First-principles data

PBEsol+DMFT gives a silicon substitutional on selenium (Si(Se)) (site 4 of 4) in 4H-niobium diselenide (P-6m2, hexagonal) (12.5% Si) a maximum dynamically screened moment of a d shell in the paramagnetic state of 0.278 μ_B and a largest instantaneous d-shell magnetic moment of 1.737 μ_B.

PBEsol+DMFT predicts that Fe3Ti2Zr (P4/mmm, tetragonal) has a maximum dynamically screened moment of a d shell in the paramagnetic state of 0.174 μ_B, a largest instantaneous d-shell magnetic moment of 1.670 μ_B and a m*/m_band of 1.324.

PBEsol+DMFT predicts that a manganese substitutional on cobalt (Mn(Co)) (next to 12 Co) in B6Co23 (Fm-3m, cubic) (1 in 23) has a maximum dynamically screened moment of a d shell in the paramagnetic state of 2.506 μ_B and a largest instantaneous d-shell magnetic moment of 3.034 μ_B.

PBEsol+DMFT gives Au2CoCuSn4 (P2/m, monoclinic) a maximum dynamically screened moment of a d shell in the paramagnetic state of 0.241 μ_B and a largest instantaneous d-shell magnetic moment of 1.380 μ_B.

PBEsol+DMFT gives a strontium substitutional on calcium (Sr(Ca)) in CaNi2O8P2 (R-3, rhombohedral) (1 in 4) a maximum dynamically screened moment of a d shell in the paramagnetic state of 1.875 μ_B and a largest instantaneous d-shell magnetic moment of 1.908 μ_B.

PBEsol+DMFT predicts that a neutral Sn vacancy in SnCr2Te4 (I41/amd) (28-atom cell) has a maximum dynamically screened moment of a d shell in the paramagnetic state of 3.593 μ_B and a largest instantaneous d-shell magnetic moment of 3.775 μ_B.

PBEsol+DMFT gives Li substituting for Cu in CuAuF5 (C2/c) (1 in 4) (remark: doubtful: the run may have ended in a false, metastable or unconverged electronic or spin state) a maximum dynamically screened moment of a d shell in the paramagnetic state of 0.980 μ_B and a largest instantaneous d-shell magnetic moment of 0.995 μ_B.

PBEsol+DMFT gives an iridium substitutional on iron (Ir(Fe)) (next to 2 Fe and 6 Si) in diiron silicide (Fe2Si) (P-3m1, trigonal) (1 in 24) a maximum dynamically screened moment of a d shell in the paramagnetic state of 2.325 μ_B and a largest instantaneous d-shell magnetic moment of 2.591 μ_B.

PBEsol+DMFT predicts that the (10-10) surface of FeAl6Si2 (P-62m) (5.8 Å film) has a maximum dynamically screened moment of a d shell in the paramagnetic state of 0.562 μ_B, a largest instantaneous d-shell magnetic moment of 1.711 μ_B and a m*/m_band of 1.344.

PBEsol+DMFT gives a (001)-cut slab of DyGeTi (about 8 Å thick) a maximum dynamically screened moment of a d shell in the paramagnetic state of 0.387 μ_B, a largest instantaneous d-shell magnetic moment of 1.658 μ_B and a m*/m_band of 1.372.

PBEsol+DMFT predicts that magnesium manganite (MgMn2O4) (Fddd, orthorhombic) has a maximum dynamically screened moment of a d shell in the paramagnetic state of 3.895 μ_B and a largest instantaneous d-shell magnetic moment of 3.971 μ_B.

PBEsol+DMFT gives a magnesium substitutional on titanium (Mg(Ti)) in CoSiTi (P-62m, hexagonal) (11.1% Mg) a maximum dynamically screened moment of a d shell in the paramagnetic state of 0.170 μ_B and a largest instantaneous d-shell magnetic moment of 1.611 μ_B.

PBEsol+DMFT gives BaFO4Ru (C2/m, monoclinic) a maximum dynamically screened moment of a d shell in the paramagnetic state of 0.530 μ_B and a largest instantaneous d-shell magnetic moment of 1.716 μ_B.

PBEsol+DMFT predicts that a neutral carbon interstitial (C(i)) in Fe4ScV (F-43m, cubic) (24-atom cell) has a maximum dynamically screened moment of a d shell in the paramagnetic state of 1.214 μ_B and a largest instantaneous d-shell magnetic moment of 2.163 μ_B.

PBEsol+DMFT predicts that 1T''-vanadium ditelluride (C2/m, monoclinic) has a maximum dynamically screened moment of a d shell in the paramagnetic state of 0.921 μ_B, a largest instantaneous d-shell magnetic moment of 2.116 μ_B and a m*/m_band of 1.657.

PBEsol+DMFT predicts that Cl6MnNaTl2 (I4/m, tetragonal) has a maximum dynamically screened moment of a d shell in the paramagnetic state of 4.039 μ_B and a largest instantaneous d-shell magnetic moment of 4.125 μ_B.

PBEsol+DMFT predicts that an arsenic substitutional on oxygen (As(O)) (next to 1 Mg and 3 Nb) in Mg3Nb6O11 (P-3m1, trigonal) (1 in 22) has a maximum dynamically screened moment of a d shell in the paramagnetic state of 0.096 μ_B and a largest instantaneous d-shell magnetic moment of 1.550 μ_B.

PBEsol+DMFT gives Al4CoNi2Pt (I4/mmm, tetragonal) a maximum dynamically screened moment of a d shell in the paramagnetic state of 0.425 μ_B and a largest instantaneous d-shell magnetic moment of 1.369 μ_B.

PBEsol+DMFT gives Fe2Pd8Sb (C2/m, monoclinic) a maximum dynamically screened moment of a d shell in the paramagnetic state of 2.995 μ_B and a largest instantaneous d-shell magnetic moment of 3.096 μ_B.

PBEsol+DMFT gives an oxygen substitutional on nitrogen (O(N)) (site 2 of 2) in CN2Nb6 (P312, trigonal) (1 in 6) a maximum dynamically screened moment of a d shell in the paramagnetic state of 0.055 μ_B and a largest instantaneous d-shell magnetic moment of 1.684 μ_B.

PBEsol+DMFT predicts that Li substituting for Pt in L10 NiPt (P4/mmm) (1 in 16) has a maximum dynamically screened moment of a d shell in the paramagnetic state of 0.336 μ_B and a largest instantaneous d-shell magnetic moment of 1.067 μ_B.

PBEsol+DMFT gives a nitrogen substitutional on oxygen (N(O)) (2-fold site) in CsFeO8S2 (P-3, trigonal) (12.5% N) (remark: not the ground state) a maximum dynamically screened moment of a d shell in the paramagnetic state of 3.964 μ_B and a largest instantaneous d-shell magnetic moment of 4.074 μ_B.

PBEsol+DMFT gives Mn6FeGaN2 (Fm-3m) a maximum dynamically screened moment of a d shell in the paramagnetic state of 2.996 μ_B and a largest instantaneous d-shell magnetic moment of 3.305 μ_B.

PBEsol+DMFT gives a (11-20) slab of Fe3Ga2 (R-3m, rhombohedral) (8.1 Å film) a maximum dynamically screened moment of a d shell in the paramagnetic state of 2.131 μ_B and a largest instantaneous d-shell magnetic moment of 2.524 μ_B.

PBEsol+DMFT gives a neutral calcium antisite on the chromium site (Ca(Cr)) in CaCrO7P2 (P-1, triclinic) (44-atom cell) (remark: not the ground state) a maximum dynamically screened moment of a d shell in the paramagnetic state of 3.915 μ_B and a largest instantaneous d-shell magnetic moment of 3.960 μ_B.

PBEsol+DMFT predicts that FeRuSi (Cmcm, orthorhombic) has a maximum dynamically screened moment of a d shell in the paramagnetic state of 1.205 μ_B, a largest instantaneous d-shell magnetic moment of 2.026 μ_B and a m*/m_band of 2.312.

PBEsol+DMFT gives Co2MnNi4 (Cm, monoclinic) a maximum dynamically screened moment of a d shell in the paramagnetic state of 2.836 μ_B and a largest instantaneous d-shell magnetic moment of 3.192 μ_B.

PBEsol+DMFT gives CaCoSb2 (P4/nmm, tetragonal) a maximum dynamically screened moment of a d shell in the paramagnetic state of 0.395 μ_B, a largest instantaneous d-shell magnetic moment of 1.397 μ_B and a m*/m_band of 1.504.

PBEsol+DMFT gives CoCu4S7Sn2 (C2, monoclinic) (remark: not the ground state) a maximum dynamically screened moment of a d shell in the paramagnetic state of 2.777 μ_B and a largest instantaneous d-shell magnetic moment of 2.836 μ_B.

PBEsol+DMFT predicts that a neutral O interstitial in TaMoCN (P-3m1) (32-atom cell) has a maximum dynamically screened moment of a d shell in the paramagnetic state of 0.144 μ_B and a largest instantaneous d-shell magnetic moment of 1.742 μ_B.

PBEsol+DMFT gives Cr substituting for Zr in Zr3O (P6322) (1 in 18) a maximum dynamically screened moment of a d shell in the paramagnetic state of 4.254 μ_B and a largest instantaneous d-shell magnetic moment of 4.367 μ_B.

PBEsol+DMFT gives a neutral oxygen-site vacancy (V(O)) in CaCu3O4 (Pm-3n, cubic) (32-atom cell) a maximum dynamically screened moment of a d shell in the paramagnetic state of 0.790 μ_B and a largest instantaneous d-shell magnetic moment of 0.935 μ_B.